With HSE06-D3(BJ)//r2SCAN+rVV10 with a CCSD(T) cluster correction, we obtain for the etch step (*O)3Si(SH) + HF(g) → (*O)2SiF(SH) + *OH (HF breaking the Si-O back bond) on single-silanol-terminated (101) surface of α-cristobalite SiO2 with a hydroxyl density of 4.9 nm⁻² (simulation cell of 1.63 nm²) (remark: r2SCAN+rVV10 missed its lab check on barriers) an E_act (adsorbed reactants → TS) of 1.52 eV, a TS energy relative to isolated reactants of 1.01 eV, a back-reaction barrier of 0.34 eV and an E_a,overall (largest value of later-state energy minus earlier-state energy) of 1.52 eV.